First-principles data

When an O atom (bonded to 2 In and 1 Ga; 3.02 Å from the defect) at interstitial H (charge -1; as a hydroxyl; nearest metals Ga at 2.4 Å, In at 2.6 Å, Ga at 2.7 Å, Zn at 2.8 Å and In at 3.3 Å) in amorphous-phase InGaZnO4 is calculated with DFT-r2SCAN (remark: not checked against measurements; a learned potential made the glass; it may ionize in a larger cell; metals trap two of the electrons, and in HSE06 such forms are almost never as stable as charge +1; without the cell's charged background, about 0.2 eV higher per unit of positive charge; with the core hole its sign may differ), the initial-state O 1s binding-energy shift (relative to its element's mean in the defect-free film) is -0.32 eV and the initial-state O 1s binding-energy shift (relative to the same atom without the defect) is 0.02 eV.